compound & symmetry & method & remark & result \\
\hline
Ag$_{2}$CdGeS$_{3}$Se & No. 8 & DFT-PBEsol & - & calculated band gap 0.25 eV \\
Au2GaSb2 & Cmc21 & DFT-PBEsol & - & bulk modulus 64 GPa \\
Zn$_{4}$SSe$_{3}$ & No. 26 & DFT-HSE06 & - & density 4.936 g/cm³; mean distance to the nearest neighbour 2.409 Å; lattice constant a 7.955 Å; lattice constant b 6.883 Å; lattice constant c 6.520 Å \\
AlAgPtY$_3$Mg$_3$ & P-6 & r²SCAN-L & doubtful & density of states within about 0.2 eV of the Fermi level 0.774 states/eV per atom \\